| crystal | case | functional | proportion of κ_lat remaining with grain-boundary scattering in 50 nm grains at room temperature (r²SCAN meta-GGA) [%] |
|---|---|---|---|
| half-Heusler lithium zinc antimonide | temperature: 300, grain: 50 | r²SCAN | 68 |